Calculated properties

formula & space group & case & theory & remark & axial hyperfine parameter b of copper-63 (A∥ = a$_{iso}$ + 2b) [MHz] \\
\hline
wurtzite ZnO & P6$_3$mc & copper substituting for zinc adjacent to lithium substituting for zinc, charge 0, spin 1, about Cs symmetry, nucleus: Cu with 4 O at 1.85 to 1.92 Å, part of the defect and with the most spin & DD-PBE0 on HSE06 geometries & transition-metal guests' couplings missed their lab check; the orbital term is left out, and may be large & -41.8 \\
monoclinic HfO$_2$ & P2$_1$/c & zirconium substituting for hafnium adjacent to an interstitial copper atom, charge +2, spin 1/2, about C1 symmetry, nucleus: Cu with 4 O at 1.90 to 1.91 Å and 2 Hf at 2.55 Å, part of the defect and with the most spin & hybrid DFT (HSE06) & transition-metal guests' couplings missed their lab check; the orbital term is left out, and may be large & -258 \\